bare Rh(111) surface, O atom (bonded to N) of intact adsorbed NO, surface concentration Γ = 1.01 nm⁻² by r2SCAN+rVV10 => bond length d(O-N) 1.20 Å, z − z(top heavy atom of the adsorbate-free surface) 2.5 Å
c-elemental silicon, substitutional C adjacent to a H interstitial defect, spin-polarized, total moment 0 μB at charge state +1 and 1 μB at charge state 0 by DFT-HSE06 (remark: such energies were too low in their lab check) => vertical photoluminescence energy for electron capture at charge +1 0.83 eV, vertical photoionization energy for electron emission from charge state 0 1.01 eV, vertical optical emission energy, defect to valence band, charge 0 before capture 0.13 eV, vertical photoionisation energy for hole release from charge state +1 0.31 eV
amorphous In-Ga oxide (In:Ga = 1:5), Ga atom (bonded to 4 O; 3.65 Å from the defect) at an O vacancy (charge +2; the missing O was bonded to 3 Ga; nearest metals Ga at 2.1 Å, Ga at 2.6 Å, Ga at 2.7 Å, Ga at 3.1 Å and Ga at 3.4 Å) by DFT-r2SCAN (remark: not checked against measurements; a learned potential made the glass; includes a lasting rearrangement of the glass; without the cell's charged background, about 0.2 eV higher per unit of positive charge; with the core hole its sign may differ) => initial-state Ga 1s core-level binding energy shift relative to the Ga average in the defect-free film -0.05 eV, defect-induced initial-state shift in the Ga 1s binding energy of the same atom 0.02 eV
interstitial hydrogen in amorphous indium gallium zinc oxide (In:Ga:Zn = 5:1:3), EF = E_CBM, μ = ½E(H2) by HSE06 (relaxed in HSE06) (remark: a learned potential made the glass; not checked against measurements; some of its traps are shallow in r2SCAN, and may ionise in a larger cell) => standard deviation of the defect formation energy across sites (q = -1) 0.31 eV
amorphous indium gallium zinc oxide with an atomic ratio of In:Ga:Zn = 5:1:6, O atom (bonded to 2 In and 1 Ga; 2.51 Å from the defect) at interstitial H (charge -1; as H on metal; nearest metals In at 1.9 Å, In at 2.0 Å, In at 2.2 Å, Zn at 2.9 Å and In at 3.5 Å) by HSE06 on r2SCAN geometries (remark: such values missed their lab check; a learned potential made the glass; usually not the lowest form at this charge; includes a lasting rearrangement of the glass) => ¹⁷O quadrupole coupling constant (C_Q) 4.78 MHz
cubic carbon (space group Fd-3m, cubic), 30° Shockley partials, Burgers vector 1/6⟨112⟩, line along ⟨110⟩, glide plane (111), core structure: shuffle set, without the glide set's core column, dipole array with cores 12 Å apart by DFT-r2SCAN (remark: not checked against measurements) => minimum bond angle in the dislocation core 102 °, maximum bond angle at the dislocation core 120 °, minimum relative change in atomic Voronoi volume at the dislocation core, relative to bulk -5.2 %, max[(V_Voronoi − V_bulk)/V_bulk] over core atoms 32.8 %
polar orthorhombic (Pca21) Hf0.5Zr0.5O2 with Gd on 6.25% of the cation sites and compensating vacancies on 1.56% of the O sites, (001) film at 0% biaxial strain, one quasi-random Hf15Zr15Gd2O63 cell, single domain, axis 1 the long one and 3 along the polarization as counted from fluorite by DFT-PBEsol (remark: not checked against measurements) => piezoelectric stress constant e33 -1.39 C/m², piezoelectric stress constant e31 -1.28 C/m², piezoelectric stress constant e32 -1.53 C/m², piezoelectric stress constant e15 -0.20 C/m², piezoelectric stress constant e24 0.69 C/m²
gaseous WCl5(C2H4)⁻, triplet, anion of: pentachloro(ethylene)tungsten by ωB97X-D3(BJ) => shortest W–Cl bond length (central atom to ligand) 2.342 Å, longest W(center)–Cl(ligand) distance 2.366 Å, distance from the tungsten centre to a ligand carbon atom 2.555 Å, smallest C2H4-W-Cl angle 85 degrees, largest C2H4-W-Cl angle 180 degrees, θ_min(Cl–W–Cl) 89 °
β-Si3N4 (space group P63/m), Sb on N's site, on the N site with 3 Si neighbours at a mean 1.74 Å, net spin 0 μB at charge +2 and 1 μB at charge +1, in a metastable form at charge +2 by DFT-r2SCAN (remark: it has rearranged away from the named sites; one charge is never the lowest (negative U); this method missed its lab check) => charge-state transition level (+/2+) referenced to the VBM 1.33 eV, charge-state transition level (+/2+) under the CBM 3.65 eV
gas-phase dissociative electron attachment e⁻ + SiF(OEt) → Si(OEt) + F⁻ by B2GP-PLYP-D3(BJ)//ωB97X-D3(BJ) (remark: not checked against measurements) => 0 K thermochemical threshold energy 3.09 eV
a free neutral Pb atom, lowest spin-unrestricted state found by scalar-relativistic r2SCAN (remark: lacks spin-orbit coupling, which matters here) => net number of unpaired spins 2
Cu65Si35 with an amorphous structure, quenched from the liquid, stationary atoms by LDA + Kubo-Greenwood on PBEsol geometries (remark: the same calculation in r2SCAN missed its lab check on glasses; a learned potential made the glass) => residual resistivity 105 μΩ cm
V_O defect in the interface region of a-HfO2 on a-SiO2, 0.8 Å into the amorphous SiO2 from interface 1, total charge +1, reaction: H in the O vacancy → the vacancy + H on a nearby anion by HSE06 + transition-state theory with a kT/h prefactor (remark: one path at one site in one model; not checked against measurements) => log10(k_forward [s⁻¹]), ZPE included, at 125 °C 0.0, log10(k_forward [s⁻¹]), ZPE included, at 400 °C 5.5, log10(k_reverse [s⁻¹]) at 125 °C, incl. ZPE -7.8, log10(k_reverse [s⁻¹]) at 400 °C, incl. ZPE 0.9
CH3NC(CH3)NCH2* on Al/Co-terminated CoAl(110) by rev-vdW-DF2 (remark: this method missed its lab check on binding energies) => ΔG_ads (harmonic approximation, 200 °C, 10 Pa) -1.42 eV, ΔG_ads (harmonic approximation, 300 °C, 10 Pa) -1.09 eV, ΔG_ads (harmonic approximation, 400 °C, 10 Pa) -0.76 eV
amorphous SiO2 with 4.1×10¹⁴ OH/cm², tricarbonyl(2,3-dimethylbutadiene)ruthenium adsorbed on a full inhibitor layer of trimethoxy(propyl)silane (bound by Si(nPr)(OMe)3 + H* → SiC5H13O2* + CH4O; 2.8 per nm²), less one molecule per cell,, surface cell area 1.45 nm² by ωB97M-V//r2SCAN+rVV10 (remark: not checked against measurements; one patch of a glass that a learned potential made; the slab has a lower form) => adsorption energy for molecular (undissociated) adsorption, negative if favourable -0.93 eV
180° polarization domain wall on (11-20) in wurtzite-structure MgSe, armchair-type inversion domain boundary (IDB) by r2SCAN+rVV10 (remark: not checked against measurements; small changes of the gap are unreliable) => calculated bandgap (of a single domain, on the supercell's k-mesh) 3.33 eV, calculated bandgap (with the walls, on the supercell's k-mesh) 3.27 eV, VBM position relative to the single-domain VBM 0.08 eV, ΔE_CBM (vs. single domain) 0.02 eV